Calculated properties

ordered Hf0.5Zr0.5Ta0.75Nb0.25Sn (space group #5) was studied in PET-OMat-S (machine-learned potential) (remark: doubtful: the cell and its end members may not have kept one structure), where its energy of mixing from HfZrNb2Sn2 and HfZrTa2Sn2 in the I4mm structure equals -0.578 meV/atom.
a Rh4Ni(001) slab (space group #71) (19.7 Å thick film) was studied in DFT-HSE06 (remark: doubtful: it includes the strain energy of another functional's geometry), where its surface energy equals 2.71 J/m2.
NbMnAs (space group #189) was studied in DFT-r2SCAN (remark: not the ground state), where its lattice constant a equals 6.616 Å and its lattice constant c equals 3.663 Å.
The neutral Zr self-interstitial in Hf2ZrN (space group #52) (32-atom supercell) was studied in DFT-r2SCAN, where its density of states within about 0.4 eV of the Fermi level equals 0.555 states/eV per atom.
Sc5AgSe8 (space group #216) was studied in N12, where its hole mass (harmonic mean over directions) equals 0.645 m_e.
Within DFT-PBEsol, a neutral missing Ti atom (site 1 of 2) in ordered Hf0.25Zr0.25Ti0.5Si2 (space group #25) (48-atom cell, chemical potentials of the pure elements) is found to have a formation energy of 3.09 eV.
Within DFT-HSE06, B4NP2As (space group Cm) (remark: doubtful: it includes the strain energy of another functional's geometry) is found to have a formation energy of -0.19 eV/atom.
Within DFT-PBEsol, the (11-20) surface of Rb2K2CdP2 (space group R-3m) (14.5 Å film) is found to have a surface energy of 0.27 J/m2.